LDA gives a bilayer of α-In2Se3 (fourfold side down) on α-In2Se3 (fourfold side up) in AcBbA AcCbA stacking (sites lettered from the bottom, anions in capitals) (remark: not checked against measurements) an energy relative to AcBbA BaAcB stacking of 80.07 meV per unit cell and a vdW gap d_vdW (atomic plane to atomic plane) of 3.751 Å.